[r²SCAN] ordered Zr₀.₅Ti₀.₅Ta (F4̄3m): Drude plasma frequency = 5.64 eV, vF,rms = 4.32 ×10⁵ m/s, product of resistivity and mean free path = 7.20 ×10⁻¹⁶ Ω m², transport spin polarisation = 26 %